- cubic AgBaLaTeO6 (No. 216): PBE lowest optical phonon at the zone centre (negative if imaginary) -238.5 cm⁻¹
- rhombohedral GeSc2Te4 (No. 166): LDA energy of formation -0.31 eV/atom
- orthorhombic Ti3CN2 (No. 71), +2.4% isotropic strain within the (010) plane: GFN1-xTB (tight binding) volume 9.7 Å³/atom
- monoclinic ordered Ta0.5Nb0.5Re (No. 10): WC density of states within about 0.2 eV of the Fermi level 0.557 states/eV per atom, mean Fermi velocity 6.290 10⁵ m/s
- Janus SnSSe: PBE+D3(BJ) lattice constant a 3.748 Å, lattice constant c 5.899 Å, density 5.315 g/cm³, mean distance to the nearest neighbour 2.640 Å
- orthorhombic ordered W0.5Mo0.5 (No. 65): revPBE (remark: doubtful) mean Fermi velocity 7.685 10⁵ m/s
- orthorhombic La2WO6 (No. 19), ε_[010] = +2%, uniaxial: SevenNet-0 (machine-learned potential) energy relative to the unstrained cell 2.029 meV/atom, uniaxial stress, positive in tension 2.147 GPa
- CrFe4 (C2/m), +3.6% uniaxial strain along [001]: MACE-MPA-0 (machine-learned potential) energy relative to the unstrained cell 13.01 meV/atom, uniaxial stress, positive in tension 9.588 GPa